When a substitutional cadmium impurity at the zinc site in trigonal ZnIrY (space group P31m, trigonal) (1 of 9 replaced) is calculated with r2SCAN+SOC (remark: doubtful: it includes the strain energy of another functional's geometry), the substitution energy is 0.42 eV.